We ran BEEF-vdW, on RPBE's structures on a (102) slab of CdGa$_{2}$SnAs$_{4}$ (I$\bar{4}$2m, no. 121) and found that its BEEF-vdW-computed energy of adsorption for OOH is 3.35 eV and its E$_{ads}$(OH) − E$_{ads}$(OOH) (BEEF-vdW) is -3.26 eV.
When the (0001) surface of 1T-TiSe2 (P-3m1) is calculated with BEEF-vdW, on RPBE's structures, the BEEF-vdW-computed energy of adsorption for OOH is 4.90 eV.